Simulation summary

At the PBE0-D3(BJ)//ωB97X-D3(BJ) level, dissociative electron attachment to gas-phase OsH yielding H⁻ and Os (remark: not checked against measurements) shows a thermochemical reaction threshold ΔE(0 K) of 2.06 eV.

According to rev-vdW-DF2//r2SCAN+rVV10, the reaction pyridine → C5H4N* + H* (by C-H scission) on disordered RuO<sub>2</sub> layer on Ru(0001), with 3.8 OH per nm² (a model of ruthenium's native oxide) (1.57 nm² cell) (remark: r2SCAN+rVV10 missed its lab check on barriers; includes a rearrangement of the surface; its electronic state is in doubt; one patch of a glass that a learned potential made) has an E<sub>TS</sub> − E<sub>IS</sub>, with the adsorbed state as initial state (IS) of 1.46 eV.

According to HSE06 on r2SCAN+rVV10 geometries, ZrO<sub>2</sub>:La (monoclinic P21/c, 6.25 cat.% La, compensating V_O at 1.56% of O sites, dopants sequentially filling adjacent cation planes ⊥ polar-phase c axis) (stress-free, Zr30La2O63 cell) (remark: not checked against measurements) has an energy relative to the polar orthorhombic Pca2_1 phase of -33.9 meV per formula unit.

At the DFT-r2SCAN level, 4H-SiC (P63mc) with a substitutional Ga concentration of 3.0×10²¹/cm³ (6.25% of C lattice sites) (periodic array of neutral dopants, site beside 4 Si (hexagonal), at the undoped r2SCAN lattice, site symmetry 3m, no spin-orbit coupling) (remark: not checked against measurements; another form is close in energy, and other methods may prefer it; the valence band edge is ill-defined) shows a theoretical mean energy of the minority-spin Ga p level in the gap (above the valence band edge) of 0.39 eV, a theoretical bottom of the minority-spin Ga p level in the gap (above the valence band edge) of -0.68 eV, a theoretical top of the minority-spin Ga p level in the gap (above the valence band edge) of 1.04 eV, a filling of the minority-spin Ga p level in the gap of 100 % and a share on Ga of the minority-spin Ga p level in the gap of 32 %.

According to ωB97M-V//ωB97X-D3(BJ), gaseous tBu-amd (name: the neutral radical of the N,N'-di-tert-butylacetamidinato ligand) has an adiabatic EA of 1.97 eV.

According to PBE0-D3(BJ)/SMD//B3LYP-D4, the cleavage of the Si–C bond in Si(OH)<sub>3</sub>-CH(SiH<sub>3</sub>)<sub>2</sub> (model cluster for SiC or SiCO) by aqueous HF<sub>2</sub>⁻ (3 further explicit waters, etchant at 1 mol/L, associative path) (remark: this method missed its lab check; the change with temperature is unreliable) has a log10(k<sub>Eyring</sub>/s⁻¹) per bond at 80 °C with 1 mol/L etchant of -6.1.

According to HSE06 ΔSCF on r2SCAN geometries, a defect pair of an oxygen self-interstitial and a substitutional arsenic impurity at the silicon site in alpha-quartz SiO<sub>2</sub> (P3<sub>2</sub>21) (charge +1, atom: As with 4 O at 1.67 to 1.73 Å, part of the defect) (remark: such values missed their lab check) has a ΔE<sub>B</sub>(As 3d) relative to As_Si (q = +1) of -0.09 eV.

According to DFT-HSE06, oxygen vacancy (V_O) close to the interface between amorphous HfO<sub>2</sub> and amorphous InGa<sub>3</sub>Zn<sub>2</sub>O<sub>8</sub> (2.6 Å into the amorphous InGa3Zn2O8 from interface 2, at a site bonded to 1 Ga + 1 In + 1 Zn) (remark: one site in one model; shallow levels aren't counted; a lower structure may be missing) has a stable charge state across the a-InGa<sub>3</sub>Zn<sub>2</sub>O<sub>8</sub> band gap of 2 e.